OFR2 run on CoNiP (P4/nmm), +1.5% biaxial strain in the (100) plane (remark: doubtful: the average over energy may be far from the value at the Fermi level itself, and can even change the other way) finished: electronic density of states near the Fermi level (within about 0.2 eV) = 0.206 states/eV per atom
DFT-r2SCAN run on body-centered cubic V, +2% biaxial strain in the (111) plane finished: electronic density of states near the Fermi level (within about 0.2 eV) = 1.611 states/eV per atom, Fermi velocity averaged over the Fermi surface = 4.197 10⁵ m/s, strain energy = 0.026 meV atom⁻¹, mean in-plane stress σ_∥ (positive = tensile) = -0.556 GPa
HLE17 run on Pd3Cu2In2 (R-3m) finished: electronic density of states near the Fermi level (within about 0.2 eV) = 0.320 states/eV per atom
vdW-DF3-opt2 run on Y2Re2CSi2 (C2/m), at 3 GPa finished: electronic density of states near the Fermi level (within about 0.2 eV) = 0.543 states/eV per atom
DFT-r2SCAN run on Ba2Cu3O5 (Immm) finished: electronic density of states near the Fermi level (within about 0.2 eV) = 0.293 states/eV per atom
DFT-PBEsol run on Hf3IrPdIn3 (P-6) finished: electronic density of states near the Fermi level (within about 0.2 eV) = 0.397 states/eV per atom
DFT-r2SCAN run on CaCr2In4 (I4/mmm) (remark: not the ground state) finished: electronic density of states near the Fermi level (within about 0.2 eV) = 0.414 states/eV per atom, spin polarization near the Fermi level = -1.11 %, G_H = 25.57 GPa, VRH Young's modulus = 66.05 GPa, elastic stiffness c11 = 100.2 GPa, elastic stiffness c12 = 40.17 GPa
DFT-HSE06 run on Ca2Co3Cd (R-3m), spins up-up-down finished: electronic density of states near the Fermi level (within about 0.2 eV) = 0.443 states/eV per atom, spin polarization near the Fermi level = -19.91 %, largest atomic spin magnetic moment = 1.974 μ_B
rVV10 run on Pd2HfGe2 (I4/mmm), on the lattice of Co2HfGe2 finished: electronic density of states near the Fermi level (within about 0.2 eV) = 0.484 states/eV per atom
MVS run on Ta4NbMo5 (P4/mmm), +1.5% shear strain between [100] and [001] finished: electronic density of states near the Fermi level (within about 0.2 eV) = 0.685 states/eV per atom
DFT-PBEsol run on SmSF (P4/nmm), at 8 GPa finished: electronic density of states near the Fermi level (within about 0.2 eV) = 2.845 states/eV per atom, spin polarization near the Fermi level = 99.47 %, largest atomic spin magnetic moment = 5.089 μ_B
DFT-r2SCAN run on TiWNiAl5 (P2) finished: electronic density of states near the Fermi level (within about 0.2 eV) = 0.559 states/eV per atom